DFT results

Crystal, Space group, System, Functional, Remark, Result
"free-standing Hf0.5Zr0.5O2 slab (parent phase: monoclinic P21/c, orientation: (010), cation layers: 7)", -, "Hf and Zr in alternate planes, bare", one-shot HSE06 on r2SCAN+rVV10 orbitals and geometries, not checked against measurements; the k-mesh can miss a band edge, "electron affinity (from the bulk band edge, mean of both faces) 3.45 eV"
amorphous gallium-zinc oxide (1:5 Ga:Zn), -, "Zn atom (bonded to 5 O; 3.73 Å from the defect) at an O vacancy (charge 0; the missing O was bonded to 1 Ga and 2 Zn; nearest metals Ga at 1.6 Å, Zn at 1.7 Å, Zn at 2.4 Å, Zn at 2.8 Å and Zn at 2.8 Å)", r2SCAN, not checked against measurements; a learned potential made the glass; with the core hole its sign may differ, initial-state Zn 1s binding-energy shift (relative to its element's mean in the defect-free film) -0.15 eV; initial-state Zn 1s binding-energy shift (relative to the same atom without the defect) 0.10 eV
monoclinic HfO2, P21/c, "V_O–F_O pair, charge -2, spin 1/2, on the O site with 4 Hf at a mean 2.20 Å and the O site with 3 Hf at a mean 2.08 Å, about C1 symmetry, nucleus: Hf with 6 O at 2.06 to 2.32 Å, with the most spin", r2SCAN on HSE06 geometries, "hardly checked against measurements for such a metal; the orbital term is left out, and may be large; the isotropic part lacks core polarization", isotropic ¹⁷⁷Hf hyperfine coupling a -1.88 MHz; axial ¹⁷⁷Hf hyperfine coupling b (A∥ = a + 2b) 6.01 MHz
hydroxylated monoclinic ZrO2(-111) (4.5 bridging OH per nm²) with adsorbed HI, -, "coverage 0.75 per nm², intact", rev-vdW-DF2//r2SCAN+rVV10, "not checked against measurements; at best metastable, as a reacted form is lower in r2SCAN+rVV10", adsorption energy (negative if bound) -0.41 eV
gas-phase negative ion formation via e⁻ + AlHFCl → AlFCl⁻ + H, -, -, r2SCAN-D4//ωB97X-D3(BJ), not checked against measurements, thermochemical threshold energy at 0 K 1.46 eV
Al2Cl6 adsorbed on bare Cu(111), -, "coverage 1.14 per nm², reacted: split into Al2Cl5 (on Cu) and Cl (on Cu), 2 Al-Cl bonds opened", vdW-DF2, the same calculation in r2SCAN+rVV10 missed its lab check; other products may be lower, reactive adsorption energy from the gas (negative if exothermic) -0.32 eV
clean Ru(0001), -, "surface Ru atom (bonded to 9 Ru, and to W of the adsorbate; 0.2 Å above the adsorbate-free surface's top heavy atom) beside the adsorbed product of the step WF5* → WF4* + F* (earlier: WF6 dissociates at its bond to F), coverage 0.99 per nm²", r2SCAN ΔSCF on r2SCAN+rVV10 geometries, "its lab check passed, but had no case like this; the product may have lower forms", "core-level Ru 3d5/2 binding energy (from the Fermi level, calibrated to one measured line) 280.02 eV; core-level Ru 3d5/2 binding-energy shift (relative to the substrate's own line) 0.03 eV; initial-state part of the Ru 3d5/2 shift (relative to the substrate's own line) -0.21 eV; final-state (screening) part of the Ru 3d5/2 shift (relative to the substrate's own line) 0.24 eV"
gaseous Ta(O)H⁻, -, "doublet, anion of: hydridooxotantalum", ωB97M-V//ωB97X-D3(BJ), -, electronic energy of the quartet relative to the doublet 0.41 eV
4H-SiC, P63mc, "F on C's site next to a vacancy of Si, on the hexagonal site of C and the quasi-cubic site of Si, net spin 1 μB at charge 0 and 0 μB at charge -1", HISS, "from an extrapolated curve; such barriers missed their lab check, and real ones can be far lower", classical capture barrier from the configuration-coordinate curves (hole capture at charge -1) 2.46 eV
amorphous gallium-zinc oxide (5:1 Ga:Zn), -, "Ga atom (neighbours O at 1.81, 1.87, 1.91 and 1.94 Å; nearest metal Ga at 3.11 Å; 2.3 Å from the defect) at interstitial H (charge 0; as H on metal; nearest metals Ga at 2.0 Å, Ga at 2.1 Å, Ga at 2.3 Å, Ga at 2.5 Å and Ga at 3.0 Å)", LAK on r2SCAN geometries, a learned potential made the glass; this form is never the stable one in HSE06, net s spin on the atom (in its PAW sphere) -0.004 electrons; net p spin on the atom (in its PAW sphere) -0.006 electrons; net d spin on the atom (in its PAW sphere) 0.000 electrons
α-cristobalite SiO2(101) with 4.9 single silanols per nm², -, "C atom (in a molecule with no bond to the surface; bonded to 3 H and Si; one of 3 alike) of intact adsorbed SiMe3(NEt2), coverage 0.61 per nm²", r2SCAN on r2SCAN+rVV10 geometries, -, "Bader charge of C (ground state) -0.69 e; Bader charge of C (with the core hole, counting its charge) -1.42 e; adsorbate's gain of Bader electrons with the core hole (which overstates the charge transfer) 0.05; range of the initial-state C 1s shifts over the like atoms (highest less lowest) 0.13 eV"
AlN(0001) with θ(NH2) = 0.75 and θ(NH3) = 0.25 per top-layer Al atom, -, "(1-ethyl-1,4-cyclohexadiene)(ethylbenzene)ruthenium adsorbed, 1.00 nm² cell", transition-state theory on r2SCAN+rVV10, not checked against measurements; crowded by its periodic images; the polar slab has an unscreened field, Arrhenius activation energy of molecular desorption (250 °C) 0.81 eV; log10 of the prefactor of molecular desorption in s⁻¹ (250 °C) 18.2; log10 of the rate constant of molecular desorption in s⁻¹ (150 °C) 8.5; log10 of the rate constant of molecular desorption in s⁻¹ (250 °C) 10.4; log10 of the rate constant of molecular desorption in s⁻¹ (350 °C) 11.6; log10 of the rate constant of molecular desorption in s⁻¹ (450 °C) 12.5